Computed values

Calculations on Ti3ZrRu4 (C2/m) with DFT (PBEsol) yield an elastic Debye temperature of 459.6 K.
Calculations on AgGaGeSe4 (I-4) with DFT (PBEsol) yield an elastic Debye temperature of 217.1 K.
Calculations on NiAs-type TiS with hybrid DFT (HSE06) yield an elastic Debye temperature of 605.5 K.
With DFT (r2SCAN), we obtain for Sr4Zn3Ga (Pmm2) an elastic Debye temperature of 192.2 K.
Calculations on Sr2CN2H2 (P-3m1) with DFT (r2SCAN) yield an elastic Debye temperature of 260.2 K.
Calculations on TiCoGa2 (Cmcm) with DFT (PBEsol) yield an elastic Debye temperature of 405.8 K.
With DFT (PBEsol), we obtain for Rb2InH5 (P4/mmm) an elastic Debye temperature of 237.8 K.
With DFT (PBEsol), we obtain for Mg4STe3 (R3m) an elastic Debye temperature of 202.9 K.
Calculations on Mg3Zn4Te7 (Cm) (on the lattice of Cd3Zn4Te7) with DFT (PBEsol) yield an elastic Debye temperature of 202.3 K.
With hybrid DFT (HSE06), we obtain for K5AgO2Se (P4/mmm) (keeping the K5AgO2Po lattice) an elastic Debye temperature of 213.4 K.
With DFT (r2SCAN), we obtain for Sr4Al5Si (Amm2) an elastic Debye temperature of 327.9 K.
Calculations on Mg4La2PtCd (Amm2) with hybrid DFT (HSE06) yield an elastic Debye temperature of 232.0 K.
Calculations on InAlSe2 (Cm) with DFT (r2SCAN) yield an elastic Debye temperature of 190.6 K.
With MACE-MPA-0 (machine-learned potential), we obtain for AlB4Sb5 (Imm2) an elastic Debye temperature of 338.7 K.
With DFT (r2SCAN), we obtain for AuSnSb (P3m1) an elastic Debye temperature of 158.8 K.
With DFT-LDA, we obtain for Co2FeSi (Fm-3m) an elastic Debye temperature of 370.3 K.
Calculations on W5Ir (Cmmm) with DFT (PBEsol) yield an elastic Debye temperature of 309.6 K.
Calculations on KNaLiCu3P2 (R3m) with DFT (PBEsol) yield an elastic Debye temperature of 303.7 K.
Calculations on Ni3Ag3Ga2 (Pmmm) with DFT (PBEsol) yield an elastic Debye temperature of 324.4 K.
With DFT (PBEsol), we obtain for Ca2IrBiO6 (R-3) an elastic Debye temperature of 368.7 K.
Calculations on β1-K2UF6 with DFT (r2SCAN) yield an elastic Debye temperature of 286.4 K.
Calculations on Sc2InS (R-3m) with hybrid DFT (HSE06) yield an elastic Debye temperature of 387.3 K.
Calculations on C4H4Cl2HgN2 (C2/c) with rVV10 yield an elastic Debye temperature of 156.3 K.
With DFT (PBEsol), we obtain for Ni4InSn2Sb (Pmm2) an elastic Debye temperature of 299.3 K.